formula  system  functional  remark  minimum log10 ratio of the uptake rate on W(110) to that on Si3N4 at 550 °C  upper end of the range of log10(rate on W(110) / rate on Si3N4) for uptake at 550 °C
bare W(110) versus amorphous Si3N4 with 4.3 NH2 and 4.3 NH per nm²  initial uptake of MoCl5 after the inhibitor aniline (100 Pa; a layer with a one-molecule gap in each cell wherever it stays), precursor at 10 Pa  transition-state theory on rev-vdW-DF2//r2SCAN+rVV10 (no better than guessing on published processes)  this method missed its lab check on sticking probabilities; first steps on ideal surfaces, not a film's selectivity; one patch of a glass that a learned potential made; the limits are for a further step that takes 1 s or no time; the slab has a lower form; this approach missed its lab check on selectivity; uptake on Si3N4 may be too high; uptake on W(110) may be too high  0.4  1.4